| Formula | Symmetry | Case | Method | E<sub>surf</sub> [J/m²] |
|---|---|---|---|---|
| TaTi<sub>3</sub>O<sub>2</sub> | P-6m2, #187 | (20-23) facet | r²SCAN | 2.03 |